Calculated properties

| crystal | case | theory | remark | result |
|---|---|---|---|---|
| Mo(110)/wz-Al$_{0.67}$Sc$_{0.33}$N(0001)/Mo(110) heterostructure under short-circuit conditions | 8 cation planes thick, ordered alloy with zigzag chains of the rarer cation, bcc Mo strained to fit the film, single domain, with Si in place of all the outermost cations at its top interface, polarized away from the top interface | r2SCAN+rVV10 | not checked against measurements; an interface reacted | out-of-plane zero-field polarization of the structure in the film's middle (counted from the layered hexagonal structure) 108.5 μC/cm²; electric displacement field in the film's middle 110.0 μC/cm²; out-of-plane strain in the film's middle (relative to the bulk at the same in-plane lattice) 0.5 % |
| a shorted capacitor of wurtzite Zn0.67Mg0.33O (0001) between Al-ended RuAl(001) electrodes | 8 cation planes thick, ordered alloy with zigzag chains of the rarer cation, CsCl-type RuAl strained to fit the film, abrupt single-domain model | r2SCAN+rVV10 | not checked against measurements; the electrode is strained by up to 5.9%; carriers spilled into the film in r2SCAN+rVV10, so barriers and fields reflect a pinned band edge, not the interface | out-of-plane zero-field polarization of the structure in the film's middle (counted from the layered hexagonal structure) 81.8 μC/cm² |
| ferroelectric Pca2_1 ZrO$_{2}$(001) film sandwiched between N-terminated HfN(111) electrodes under short-circuit conditions | 8 cation monolayers, rocksalt HfN epitaxially strained to the ferroelectric, atomically sharp interfaces, monodomain, P referenced to the Fm-3m fluorite phase | r2SCAN+rVV10 | not checked against measurements; an electrode reconstructed | out-of-plane zero-field polarization of the structure in the film's middle (counted from cubic fluorite) 57.0 μC/cm²; electric displacement field in the film's middle 57.2 μC/cm²; out-of-plane strain in the film's middle (relative to the bulk at the same in-plane lattice) -0.7 % |
| short-circuited Rh(111)/Hf$_{0.5}$Zr$_{0.5}$O$_{2}$(111)/Rh(111) capacitor with the film in the ferroelectric Pca2_1 phase | 6 cation planes thick, ordered alloy, fcc Rh strained to fit the film, abrupt single-domain model, polarization counted from cubic fluorite, with 1/2 O removed and 1/2 N added for each outermost cation at its top interface, polarized toward the top interface | r2SCAN+rVV10 | not checked against measurements | out-of-plane zero-field polarization of the structure in the film's middle (counted from cubic fluorite) 29.4 μC/cm²; electric displacement field in the film's middle 28.5 μC/cm²; out-of-plane strain in the film's middle (relative to the bulk at the same in-plane lattice) 0.1 %; mean out-of-plane polar cation-anion offset in the bulk 0.17 Å |
| (111)-oriented polar orthorhombic ZrO$_{2}$ (space group Pca2_1) between short-circuited (0001)-oriented ruthenium electrodes | 6 cation planes thick, hcp Ru strained to fit the film, abrupt single-domain model, polarization counted from cubic fluorite, with 1/2 O added for each outermost cation at its top interface, polarized toward the top interface | r2SCAN+rVV10 | not checked against measurements | out-of-plane zero-field polarization of the structure in the film's middle (counted from cubic fluorite) 39.4 μC/cm²; electric displacement field in the film's middle 41.2 μC/cm²; out-of-plane strain in the film's middle (relative to the bulk at the same in-plane lattice) -0.1 %; mean out-of-plane polar cation-anion offset in the bulk 0.17 Å |
| a shorted capacitor of polar (Pca21) HfO2 (111) between Ru(0001) electrodes | 6 cation planes thick, hcp Ru strained to fit the film, abrupt single-domain model, polarization counted from cubic fluorite, with 1/2 H added for each outermost cation at its top interface, polarized toward the top interface | r2SCAN+rVV10 | not checked against measurements | out-of-plane zero-field polarization of the structure in the film's middle (counted from cubic fluorite) 33.8 μC/cm²; electric displacement field in the film's middle 34.1 μC/cm²; out-of-plane strain in the film's middle (relative to the bulk at the same in-plane lattice) 0.0 %; mean out-of-plane polar cation-anion offset in the bulk 0.17 Å |